Task: estimate the transition-state theory on rev-vdW-DF2//r2SCAN+rVV10 result for the reaction N-H* + HfCp(NMe2)3 → N-Hf(NMe2)3* + CpH (HfCp(NMe2)3 = (cyclopentadienyl)tris(dimethylamido)hafnium) on AlN(0001) slab in which three of every four top aluminum atoms carry NH2 and the fourth carries NH3 (1.00 nm² supercell, gas pressure 10 Pa) (remark: this method missed its lab check on sticking probabilities; a lower path may exist; other bonds change too; the polar slab has an unscreened field; with estimated vibrations).
Answer: log10(net TOF / s⁻¹) at 150 °C, without competing reactions -33.6, log10(net TOF / s⁻¹) at 250 °C, without competing reactions -28.0, log10(net TOF / s⁻¹) at 350 °C, without competing reactions -24.2 and log10(net TOF / s⁻¹) at 450 °C, without competing reactions -21.4

Task: estimate the transition-state theory on ωB97M-V//r2SCAN+rVV10 result for the reaction O-H* + Ru(cymene)(chd) → O-Ru(cymene)(chd·H)* (Ru(cymene)(chd) = (1,3-cyclohexadiene)(p-cymene)ruthenium) on amorphous HfO2 surface bearing 6.7 OH groups per nm² (1.19 nm² supercell, gas pressure 10 Pa) (remark: r2SCAN+rVV10 missed its lab check on sticking probabilities; a lower path may exist; one patch of a glass that a learned potential made; the product can fall back, so it assumes a further step that takes 1 s).
Answer: log10(net TOF / s⁻¹) at 150 °C, without competing reactions -8.1, log10(net TOF / s⁻¹) at 250 °C, without competing reactions -7.1, log10(net TOF / s⁻¹) at 350 °C, without competing reactions -8.3 and log10(net TOF / s⁻¹) at 450 °C, without competing reactions -9.4

Task: estimate the transition-state theory on optB88-vdW//r2SCAN+rVV10 result for the reaction Hf(NMe2)4 → Hf(NMe2)3* + NMe2* (Hf(NMe2)4 = tetrakis(dimethylamido)hafnium) at a full inhibitor layer of trichloro(propyl)silane (bound by Si(nPr)Cl3 → SiC3H7* + 3 Cl*; 1.3 per nm²) on clean W(110) surface (1.48 nm² supercell, gas pressure 10 Pa) (remark: not checked against measurements; from a constrained structure, not a true saddle; the inhibitors move aside, over an unknown barrier; the product can fall back, so it assumes a further step that takes 1 s; with estimated vibrations).
Answer: log10(net TOF / s⁻¹) at 150 °C, without competing reactions 4.1, log10(net TOF / s⁻¹) at 250 °C, without competing reactions 0.9 and log10(net TOF / s⁻¹) at 350 °C, without competing reactions -2.4

Q: What does transition-state theory on HSE06-D3(BJ)//r2SCAN+rVV10 give for the reaction PH2(tBu) → PH(tBu)* + H* (opening one of the surface's Si-Si bonds; PH2(tBu) = (tert-butyl)phosphine) on Si(100)-(2×1) with H-Si-Si-H surface dimers (one H per dimer atom) (1.18 nm² supercell, gas pressure 10 Pa) (remark: r2SCAN+rVV10 missed its lab check on sticking probabilities; the product can fall back, so it assumes a further step that takes 1 s)?
A: The log10(net TOF / s⁻¹) at 150 °C, without competing reactions is -8.0, the log10(net TOF / s⁻¹) at 250 °C, without competing reactions is -7.6, the log10(net TOF / s⁻¹) at 350 °C, without competing reactions is -8.4 and the log10(net TOF / s⁻¹) at 450 °C, without competing reactions is -9.0.

Task: estimate the transition-state theory on r2SCAN+rVV10 result for the reaction MoOCl4 → MoOCl2* + Cl* + Cl* (in which further bonds part too) on bare C54 TiSi2(001) surface (1.57 nm² supercell, gas pressure 10 Pa) (remark: this method missed its lab check on sticking probabilities; a lower, reacted state exists; an upper limit; no saddle was found; other bonds change too; the slab has a lower form).
Answer: log10(net TOF / s⁻¹) at 150 °C, without competing reactions 4.2, log10(net TOF / s⁻¹) at 250 °C, without competing reactions 4.2, log10(net TOF / s⁻¹) at 350 °C, without competing reactions 4.1 and log10(net TOF / s⁻¹) at 450 °C, without competing reactions 4.1

Task: estimate the transition-state theory on optB88-vdW//r2SCAN+rVV10 result for the reaction APTES → C9H22NO3Si* + H* (by N-H scission, opening one of the surface's Si-N bonds; APTES = (3-aminopropyl)triethoxysilane) on amorphous Si3N4 surface with 4.3 NH2 nm⁻² and 4.3 NH nm⁻² (1.16 nm² supercell, gas pressure 10 Pa) (remark: r2SCAN+rVV10 missed its lab check on sticking probabilities; crowded by its periodic images; its edge-sharing tetrahedra may be unusually reactive; one patch of a glass that a learned potential made; the product can fall back, so it assumes a further step that takes 1 s; the slab has a lower form).
Answer: log10(net TOF / s⁻¹) at 150 °C, without competing reactions -1.1, log10(net TOF / s⁻¹) at 250 °C, without competing reactions -3.2, log10(net TOF / s⁻¹) at 350 °C, without competing reactions -5.2 and log10(net TOF / s⁻¹) at 450 °C, without competing reactions -6.7

Task: estimate the transition-state theory on ωB97M-V//r2SCAN+rVV10 result for the reaction butanal → butanal* (bound by its C and its O) on hydroxylated m-ZrO2(-111) with 4.5 × 10¹⁴ bridging OH/cm² (1.33 nm² supercell, gas pressure 10 Pa) (remark: r2SCAN+rVV10 missed its lab check on sticking probabilities; includes a rearrangement of the surface; the product can fall back, so it assumes a further step that takes 1 s; with estimated vibrations).
Answer: log10(net TOF / s⁻¹) at 150 °C, without competing reactions -2.5, log10(net TOF / s⁻¹) at 250 °C, without competing reactions -4.7, log10(net TOF / s⁻¹) at 350 °C, without competing reactions -6.3 and log10(net TOF / s⁻¹) at 450 °C, without competing reactions -7.4

Task: estimate the transition-state theory on r2SCAN+rVV10 result for the reaction HfCp(NMe2)3 → Hf(C5H5)(NMe2)2* + NMe2* (HfCp(NMe2)3 = (cyclopentadienyl)tris(dimethylamido)hafnium) at a full inhibitor layer of butanoic acid (bound by nPrCOOH → C4H7O2* + ½ H2; 6.3 per nm²) on bare Ru(0001) (1.57 nm² cell, gas at 10 Pa) (remark: not checked against measurements; a surface atom is drawn up, over an unknown barrier; an inhibitor lifts off the surface, over an unknown barrier; from a constrained structure, not a true saddle; includes a rearrangement of the surface; its electronic state is in doubt; the final products' energy is unknown; the inhibitors move aside, over an unknown barrier; with estimated vibrations).
Answer: log10(net TOF / s⁻¹) at 150 °C, without competing reactions -77.4, log10(net TOF / s⁻¹) at 250 °C, without competing reactions -63.9 and log10(net TOF / s⁻¹) at 350 °C, without competing reactions -54.8